Calculated properties

Within DFT-r2SCAN, Al5P2As3 (R3m) is found to have a hole mass (harmonic mean over directions) of 0.342 m_e.
A sheet of Sb6STe8 (C2/m) (1 layer) was studied in DFT (LDA) (remark: doubtful), where its hole mass (harmonic mean over directions) equals 0.250 m_e.
scandium aluminum oxide (ScAl₃O₆) (Cm) was studied in SCAN, where its hole mass (harmonic mean over directions) equals 2.229 m_e.
Within DFT-PBEsol, scandium aluminum indium oxide (ScAlIn₂O₆) (R3) (remark: doubtful) is found to have a hole mass (harmonic mean over directions) of 2.414 m_e.
Within DFT-PBEsol, rhombohedral lanthanum aluminum oxide (R3̄c) is found to have a hole mass (harmonic mean over directions) of 1.583 m_e.
sodium lithium selenide (NaLiSe) (F4̄3m) was studied in SCAN, where its hole mass (harmonic mean over directions) equals 0.780 m_e.
SnGeSi6C8 (Cm) was studied in GFN1-xTB (tight binding), where its hole mass (harmonic mean over directions) equals 0.833 m_e, its shear modulus (Hill average) equals 124.0 GPa, its Young's modulus (Hill average) equals 307.0 GPa, its highest zone-centre vibration of the computed cell equals 821.2 cm⁻¹ and its energy of mixing from SnSi3C4 and GeSi3C4 in the R3m structure equals -9.244 meV/atom.
Within DFT-PBE, SrMgO4 (P21/c) is found to have a hole mass (harmonic mean over directions) of 2.646 m_e.
Within DFT-r2SCAN, zirconium titanium cobalt antimonide (ZrTi₃Co₄Sb₄) (P4̄3m) is found to have a hole mass (harmonic mean over directions) of 1.225 m_e and an energy of mixing from TiCoSb and ZrCoSb in the F-43m structure of 15.28 meV/atom.
As₂SSeBr₂ (P2₁/m) was studied in DFT (LDA) (remark: doubtful), where its hole mass (harmonic mean over directions) equals 1.971 m_e.
A two-dimensional crystal of antimony(III) selenide (Pnma) (2 layers) was studied in DFT (LDA), where its hole mass (harmonic mean over directions) equals 0.743 m_e.
HfGe₂Si₃N₈ (Cm) was studied in DFT-PBEsol, where its hole mass (harmonic mean over directions) equals 0.633 m_e.